First-principles data

Within rev-vdW-DF2//r²SCAN+rVV10, the reaction La(acac)3* → La vacancy + La(acac)3(g) at a top La atom (originally bonded to 9 F) on (0001) LaF3 (1.33 nm² supercell) (remark: not checked against measurements; a state may be metastable) is found to have a ΔE_des of the etch product of 4.04 eV.
Within r²SCAN+rVV10, the reaction Zn(hfac)* + F* → ZnF(hfac)(g) at the added Zn atom (originally bonded to 5 F) on ZnF2(110) + 1 ZnF2 unit (1.65 nm² supercell) (remark: not checked against measurements) is found to have a ΔE_des of the etch product of 3.01 eV.
Within rev-vdW-DF2//r²SCAN+rVV10, the reaction Co(CO)* + 2 Cl* → Co vacancy + CoCl2(CO)(g) at a top Co atom (originally bonded to 5 Cl) on CoCl2(10-14) (1.49 nm² cell) (remark: not checked against measurements; another spin state is close in energy) is found to have a ΔE_des of the etch product of 1.61 eV.
Within HSE06-D3(BJ)//r²SCAN+rVV10, the reaction HfBr* + 3 F* → Hf vacancy + HfF3Br(g) at a top Hf atom (originally bonded to 6 F) on HfF4(100) (1.52 nm² cell) (remark: not checked against measurements) is found to have a ΔE_des of the etch product of 3.21 eV.
The reaction Al(py)* + 3 F* → Al vacancy + AlF3(py)(g) (py = pyridine) at a top Al atom (originally bonded to 5 F) on five-coordinate site of α-AlF3(01-12) (1.92 nm² supercell) was studied in rev-vdW-DF2//r²SCAN+rVV10 (remark: not checked against measurements), where its ΔE_des of the etch product equals 4.93 eV.
Within HSE06-D3(BJ)//r²SCAN+rVV10, the reaction Al(Me2amd)2* + F* → Al vacancy + AlF(Me2amd)2(g) (Me2amd = N,N'-dimethylacetamidinate) at a top Al atom (originally bonded to 2 O and 2 F) on amorphous Al2O3 with 7.2×10¹⁴ F atoms/cm² (1.11 nm² supercell) (remark: not checked against measurements; crowded by its periodic images; one patch of a glass that a learned potential made; the surface is metastable, as it has a lower form) is found to have a ΔE_des of the etch product of 3.21 eV.
Within rev-vdW-DF2//r²SCAN+rVV10, the reaction Cu(CH3)* + Cl* → Cu vacancy + CuCl(CH3)(g) at a top Cu atom (originally bonded to 4 Cl) on (001) CuCl2 (1.67 nm² supercell) (remark: not checked against measurements; a lower magnetic state may exist; a state may be metastable; an electron also moves, which the equation doesn't show; its electronic state is in doubt) is found to have a ΔE_des of the etch product of 3.01 eV.
Within r²SCAN+rVV10, the reaction ZnCl2(en)* + 2 H* (on O) → Zn vacancy holding 2 H + ZnCl2(en)(g) (en = ethylenediamine) at a top Zn atom (originally bonded to 3 O) on bare wurtzite ZnO(10-10) (1.34 nm² cell) (remark: not checked against measurements; a state may be metastable) is found to have a ΔE_des of the etch product of 3.41 eV.
The reaction Zn* + 2 Cl* → Zn vacancy + ZnCl2(g) at a top Zn atom (originally bonded to 4 Cl) on δ-ZnCl2 (100) slab (1.82 nm² supercell) was studied in HSE06-D3(BJ)//r²SCAN+rVV10 (remark: not checked against measurements), where its ΔE_des of the etch product equals 2.62 eV.
The reaction Ni(THF)2* + 2 Cl* → Ni vacancy + NiCl2(THF)2(g) at a top Ni atom (originally bonded to 5 Cl) on (10-14) NiCl2 (1.44 nm² supercell) was studied in r²SCAN+rVV10 (remark: not checked against measurements), where its ΔE_des of the etch product equals 2.50 eV.
Within HSE06-D3(BJ)//r²SCAN+rVV10, the reaction Cu(CNCH3)* + Cl* → Cu vacancy + CuCl(CNCH3)(g) at a top Cu atom (originally bonded to 3 Cl) on (110) CuCl (1.60 nm² supercell) (remark: not checked against measurements; the whole slab distorted, so it may not be the real surface) is found to have a ΔE_des of the etch product of 2.30 eV.
The reaction Al(py)2* + 3 F* → Al vacancy + AlF3(py)2(g) (py = pyridine) at a top Al atom (originally bonded to 4 F and 2 O) on amorphous AlOF (in a rebuilt form of the surface, 1.39 nm² cell) was studied in rev-vdW-DF2//r²SCAN+rVV10 (remark: not checked against measurements; a state may be metastable; crowded by its periodic images; one site of one small amorphous model), where its ΔE_des of the etch product equals 2.86 eV.
The reaction Zr(dmae)* + 3 F* → Zr vacancy + ZrF3(dmae)(g) (dmae = 2-dimethylaminoethoxide) at a top Zr atom (originally bonded to 6 F) on β-ZrF4(100) (1.54 nm² cell) was studied in HSE06-D3(BJ)//r²SCAN+rVV10 (remark: not checked against measurements), where its ΔE_des of the etch product equals 3.92 eV.
Within r²SCAN+rVV10, the reaction Hf(acac)2* + 2 F* → Hf vacancy + HfF2(acac)2(g) at a top Hf atom (originally bonded to 5 F and 1 O) on amorphous HfO2 with 6.7×10¹⁴ F atoms/cm² (1.19 nm² supercell) (remark: not checked against measurements; a state may be metastable; crowded by its periodic images; one patch of a glass that a learned potential made; the surface is metastable, as it has a lower form) is found to have a ΔE_des of the etch product of 4.30 eV.
Within RPBE//r²SCAN+rVV10, the reaction Ga(OiPr)* + 2 F* → Ga vacancy + GaF2(OiPr)(g) at a top Ga atom (originally bonded to 3 F and 2 O) on fluorinated β-Ga2O3(010), with 11.6 F per nm² (1.37 nm² cell) (remark: not checked against measurements; the surface is metastable, as it has a lower form) is found to have a ΔE_des of the etch product of 2.36 eV.
The reaction CaCl2* → Ca vacancy + CaCl2(g) at a top Ca atom (originally bonded to 7 F) on (111) CaF2 (1.52 nm² supercell) was studied in HSE06-D3(BJ)//r²SCAN+rVV10 (remark: not checked against measurements), where its ΔE_des of the etch product equals 6.43 eV.